Calculated properties

formula; space group; case; method; remark; result
Pb2OF2(100); P4_2/nmc, tetragonal; 16.3-Å-thick slab; SevenNet-0 (machine-learned potential); -; surface energy 0.23 J/m²
BaPbTaNbO6; I4/mmm, tetragonal; -; MACE-MPA-0 (machine-learned potential); -; bulk modulus 166 GPa
VSn2Se6; P-31m, trigonal; -; rev-vdW-DF2; -; volume 24.3 Å³ per atom
La2Zr3Zn2(11-20); R3m, rhombohedral; 12.7-Å-thick slab; HSE06 hybrid DFT; doubtful: it includes the strain energy of another functional's geometry; surface energy 1.22 J/m²
MgCd2SSe2; Immm, orthorhombic; -; DFT (PBEsol); -; volume 20.9 Å³ per atom
TiPtPd; Pnma; neutral Ti-on-Pd antisite, 24-atom cell; r2SCAN meta-GGA; -; "mean outward shift of the defect site's first shell of neighbours 0.008 Å; largest shift of a host atom 0.242 Å"
In5GaTeSe5; P3m1, trigonal; neutral Ga_In (site 4 of 5), 36-atom cell, μ_i = μ_i(pure element); MACE-MPA-0+D3(BJ) (machine-learned potential); -; defect formation energy -0.11 eV
ordered Al0.5In1.5Se5; P1, triclinic; -; PET-MAD-S 1.6+D3(BJ) (machine-learned potential); -; "shear modulus (Hill average) 9.34 GPa; Young's modulus (Hill average) 24.08 GPa; highest zone-centre vibration of the computed cell 403.3 cm⁻¹; energy of mixing from In2Se5 and Al2Se5 in the Cc structure 7.275 meV/atom; Poisson's ratio (Hill average) 0.289"
TaTe3; P2_1/m, monoclinic; neutral V_Te (site 5 of 6), tantalum-rich, 32 atoms/cell; N12; doubtful: it includes the strain energy of another functional's geometry; defect formation energy 2.16 eV
TiNb2Ge2; P4/mbm, tetragonal; neutral V_Nb, cell size N_atoms = 30; MS-PBEl; -; density of states within about 0.4 eV of the Fermi level 0.467 states/eV per atom
InAl3N2P2; P3m1; Si substituting for Al (site 2 of 3), 1 in 12; r2SCAN meta-GGA; -; density of states within about 0.4 eV of the Fermi level 0.135 states/eV per atom
Sc4In2AlN7; Cm, monoclinic; -; HISS; -; "computed widest gap near the Fermi level 2.904 eV; computed gap between filled and empty levels 2.904 eV"